BaPbSn<sub>2</sub>O<sub>6</sub> [P4/mmm, tetragonal]; PBE0@PBE; computed VBM–CBM gap 3.06 eV
WMoO<sub>6</sub> [Pmm2, orthorhombic], +2.4% equibiaxial strain in (001); HSE06@PBE; computed VBM–CBM gap 1.73 eV
Hf<sub>2</sub>SnSiO<sub>8</sub> [I-4m2, tetragonal]; r²SCAN; computed VBM–CBM gap 4.20 eV
HfNb<sub>2</sub>WN<sub>4</sub> [Pmm2, orthorhombic], +0.5% equibiaxial strain in (001); GGA-PBE; computed VBM–CBM gap 0.00 eV
Na<sub>4</sub>MgTe<sub>2</sub>Cl<sub>2</sub> [I4/mmm, tetragonal]; HSE06@PBE; computed VBM–CBM gap 1.43 eV
RbPbI3 [Pm-3m], at 2 GPa; HSE06@PBE; computed VBM–CBM gap 0.87 eV
GaAlBi<sub>2</sub> [P3m1, trigonal], +3% equibiaxial strain in (0001); GGA-PBEsol; computed VBM–CBM gap 0.00 eV
ZnZr<sub>2</sub>NiIn [Cmmm, orthorhombic], external pressure of 10 GPa; r²SCAN; computed VBM–CBM gap 0.00 eV